Task: estimate the DFT-PBEsol result for InGa2Sb3 (Imm2).
Answer: G_VRH 26.33 GPa, Young's modulus E in the Hill approximation 66.82 GPa, Hill-averaged Poisson ratio 0.269, theoretical Vickers hardness (Hv, empirical model) 3.976 GPa, longitudinal acoustic velocity (polycrystalline average) 3.848 km/s and transverse elastic wave velocity in the polycrystal 2.164 km/s